First-principles data

When Se5TaV [No. 107] is calculated with PBE, the magnetic moment per atom is 0.12 μ_B/atom. We ran PBEsol on B2 MnRh ((001) biaxial strain, ε = +1%) and found that its magnetic moment per atom is 2.02 μ_B/atom. We ran r2SCAN on PbVB3O7 [Cmme] and found that its magnetic moment per atom is 0.00 μ_B/atom. When CdCu5O6 [P3m1] is calculated with PBE, the magnetic moment per atom is 0.16 μ_B/atom. When CoCrO4 [No. 62] (+4.5% [001]/[100] shear strain) is calculated with PBEsol, the magnetic moment per atom is 0.13 μ_B/atom. When a two-dimensional (2D) nanosheet of ordered VS1.5Se0.5 is calculated with PBEsol, the magnetic moment per atom is 0.27 μ_B/atom. We ran PBE on AlCo [No. 166] ((0001) biaxial strain, ε = -1%) and found that its magnetic moment per atom is 0.67 μ_B/atom. We ran PBE+U on Sr2NiAl6O12 [R-3] and found that its magnetic moment per atom is 0.10 μ_B/atom. When CFe4 [No. 221] (ferromagnetic order) is calculated with PBE, the magnetic moment per atom is 1.64 μ_B/atom. We ran PBE on rocksalt CrN [No. 225] (remark: not the ground state) and found that its magnetic moment per atom is 1.23 μ_B/atom. When F3Fe2O [No. 63] ((001) biaxial strain, ε = +0.5%) is calculated with PBE (remark: not the ground state), the magnetic moment per atom is 1.50 μ_B/atom. We ran LDA on ZrCoSb [F-43m] (on the lattice of ZrCoBi) and found that its magnetic moment per atom is 0.00 μ_B/atom.